We ran HSE06 on Fe2CaSi4O12 in C2 and found that its theoretical band gap is 4.1 eV.